Simulation summary

NH3* → NH2* + H* on Mo(110) already carrying 6.2 × 10¹⁴ I adatoms/cm², simulation cell of 1.12 nm² in the surface plane; rev-vdW-DF2 (remark: not checked against measurements); Δ_rE for separately adsorbed species: -0.57 eV
otherwise clean GaSb(110), reaction Ga(CH3)2* → GaCH3* + CH3* (decomposition of an adsorbed fragment; the group's CH3 moves to a surface Ga atom that is three or more bonds from its site, and its Ga atom bonds to a surface Sb atom that is two bonds from its site) at two bonded surface atoms (Ga-CH3 and Sb-Ga(CH3)2), 1.58 nm² cell; r²SCAN+rVV10 (remark: not checked against measurements); net energy change on reaction, ΔE: 0.61 eV; reaction energy for forming the product at the most favorable site found: 0.21 eV
Mo(NH3)(PF3)4* dissociation to Mo(NH2)(PF3)4* and H* on the Mo/N termination of β-Mo2N(001); RPBE//rev-vdW-DF2 (remark: this method puts whole depositions too far uphill); Δ_rE for separately adsorbed species: -0.99 eV
elementary step cyclo[CH2CH2CH2CHCH]* → cyclo[CH2CH2CHCHCH]* + H* on the Ir(100) surface; r²SCAN+rVV10//rev-vdW-DF2 (remark: not checked against measurements); Δ_rE for separately adsorbed species: -0.61 eV
bare Cu(111) surface, reaction Pt(MeCp)Me3 → Pt(MeCp)Me2* + Me* (dissociative adsorption), 0.88 nm² slab cell; RPBE//r²SCAN+rVV10 (remark: not checked against measurements; other bonds change too); energy of reaction, from isolated reactants to product: 0.99 eV
(110) surface of tungsten carrying 0.9 F per nm² on the terrace, etch step *WOF2 + *F → WOF3(g) (the W is an adatom, and takes F from the terrace), lateral cell area of 1.13 nm²; RPBE//r²SCAN+rVV10 (remark: not checked against measurements; the open-shell product is less sure); E_rxn to the isolated products: 3.08 eV; reaction energy of the product desorption step: 2.90 eV; product desorption energy from the most stable adsorption geometry found: 3.22 eV
amorphous-phase TiSi2O6, reaction Si-O + NH3 → Si-NH2 + H-O of one molecule with one Si-O bond, minimum from a search over such bonds; r²SCAN+rVV10 (remark: this method missed its lab check on reaction energies; a learned potential made the glass; the search is unsure in glasses with a metal; includes a lasting rearrangement of the glass); energy of reaction from the separated gas molecule and glass, negative when energetically favored: -0.82 eV
reaction EtCpH* → (EtCp)* + H* on Al-terminated NiAl(100), EtCpH: 1-ethylcyclopentadiene; r²SCAN+rVV10//rev-vdW-DF2 (remark: not checked against measurements); Δ_rE for separately adsorbed species: -0.33 eV
bond scission in CH3OH* to give CH3* and OH* on Ru(0001) with a pre-existing CO adlayer of density 5.9 nm⁻², simulation cell of 1.02 nm² in the surface plane; rev-vdW-DF2 (remark: not checked against measurements); Δ_rE for separately adsorbed species: -0.75 eV
elementary step CCHCHC* → 2CHC* on RuAl(110) (Al/Ru-terminated); rev-vdW-DF2 (remark: not checked against measurements); Δ_rE for separately adsorbed species: 0.33 eV
O*-assisted transformation of Rh(acac)3* into Rh(CH3C(O)CHC(CH2)O)(acac)2* and OH* on Rh(100), acac: acetylacetonate; optB88-vdW//rev-vdW-DF2 (remark: this method puts whole depositions too far uphill); Δ_rE for separately adsorbed species: -1.87 eV
surface reaction HCN* → CN* + H* on aluminum-terminated D023-ZrAl3(110); r²SCAN+rVV10//rev-vdW-DF2 (remark: not checked against measurements); Δ_rE for separately adsorbed species: 0.22 eV
reaction hfac* → CF3C(O)CC(CF3)O* + H* on Al/Cu-terminated θ-CuAl2(101), hfac: hexafluoroacetylacetonate; rev-vdW-DF2 (remark: not checked against measurements; the surface itself rearranges); Δ_rE for separately adsorbed species: 0.40 eV
SiBrN(CH3)2* → SiN(CH3)2* + Br* on the Si-terminated Mo5Si3(110) surface; r²SCAN+rVV10//rev-vdW-DF2 (remark: not checked against measurements); Δ_rE for separately adsorbed species: -0.74 eV
reaction Ta((CH3)3CN)(HN(CH3)2)N* → Ta((CH3)3CN)N* + HN(CH3)2* on N-terminated ε-TaN(10-11); rev-vdW-DF2 (remark: this method puts whole depositions too far uphill); Δ_rE for separately adsorbed species: -0.10 eV
surface reaction HI* + O* → OH* + I* on the Co/Si-terminated CoSi2(110) surface; rev-vdW-DF2 (remark: not checked against measurements); Δ_rE for separately adsorbed species: -0.69 eV
AlH(CH3)2* → AlH(CH3)* + CH3* on the (110) face of IrAl, Al/Ir-terminated, with 9.8 F nm⁻² preadsorbed, simulation cell of 1.02 nm² in the surface plane; RPBE//rev-vdW-DF2 (remark: this method puts whole depositions too far uphill; the surface itself rearranges; the layer rearranges into a higher form than its reference, and a lower one may exist; an adsorbed state may be short-lived; it may split as it lands; the layer has a lower arrangement that the search missed; the search may have missed a lower arrangement of the layer; may include a further rebuilding of the surface); Δ_rE for separately adsorbed species: -0.55 eV
amorphous silicon oxycarbide with 9% C and no H (modelled as Si42C10O64), reaction Si-C + H2S → Si-SH + H-C of one molecule with one Si-C bond, at one 1.89 Å bond picked as typical, with the attacked Si bonded to 2 O and 2 C, and the leaving C to 4 Si at angles of 82°, 112° and 120° to the bond; PBE0-D3(BJ) on r²SCAN+rVV10 geometries (remark: the same calculation in r2SCAN+rVV10 missed its lab check on reaction energies; the glass is a bond-switching model); energy of reaction from the separated gas molecule and glass, negative when energetically favored: 1.43 eV
AlH(CH3)2Cl* → Al(CH3)2Cl* + H* on the Al-terminated Ni2Al3(10-11) surface; r²SCAN+rVV10//rev-vdW-DF2 (remark: this method puts whole depositions too far uphill); Δ_rE for separately adsorbed species: -0.04 eV
β-Si3N4(0001) with 6.0 NH2 and 6.0 NH per nm², etch step (*N)2HfF2 + HF(g) → (*N)HfF3 + *NH (HF breaking the Hf-N back bond; once the site has reacted with 1 HF; Hf in place of the reacting Si atom; the site also has a dative bond to *NH; the site also has a dative bond to *NH2), 1.50 nm² cell; rev-vdW-DF2//r²SCAN+rVV10 (remark: not checked against measurements; other bonds change too); net energy change from non-interacting reactants to product at the preferred site among those tested: -1.38 eV
hydrogenated amorphous carbon (a-C:H) with 36% H (modelled as C96H54), reaction C=C + HCl → C(Cl)-CH of one molecule with one C=C bond, at one 1.36 Å bond picked as typical, with the attacked C bonded to 3 C, and the double bond's other C to 3 C at angles of 117° and 117° to the bond; r²SCAN+rVV10 (remark: this method missed its lab check on reaction energies; the glass is a bond-switching model); energy of reaction from the separated gas molecule and glass, negative when energetically favored: 1.25 eV
uncovered monoclinic HfO2 (-111), etch step *HfBr + HBr(g) → *HfBr-Br + H (on 1 O), where Br is shared with Hf (HBr splitting its H-Br bond; once the site has reacted with 1 HBr), lateral cell area of 1.31 nm²; ωB97M-V//r²SCAN+rVV10 (remark: not checked against measurements; other bonds change too; the product isn't quite the equation's); reaction energy referenced to the separated reactants: -1.08 eV
otherwise bare β2(2×4)-reconstructed GaAs(001) surface, reaction PH2* + H* → PH* + H2(g) (elimination from an adsorbed fragment; the group's H leaves with the other site's H) at a threefold atom at the trench's edge and the dimer atom that it bears (Ga-PH2 and As-H), 2.55 nm² slab cell; rev-vdW-DF2//r²SCAN+rVV10 (remark: not checked against measurements); energy change of reaction to the separated products at the most favorable site identified: 0.62 eV
hydroxylated α-Al2O3(0001) with 15.3 bridging OH per nm², reaction O-H* + WCl6 → O-WCl5* + HCl (first ligand exchange), periodic cell with a 1.37 nm² cross section; HSE06-D3(BJ)//r²SCAN+rVV10 (remark: not checked against measurements; other bonds change too); ΔE from infinitely separated reactants to infinitely separated products: -1.18 eV; net energy change for adsorption plus surface reaction, starting from separated reactants and excluding product desorption: -1.65 eV; energy cost of releasing the product molecule from the surface into the gas phase: 0.47 eV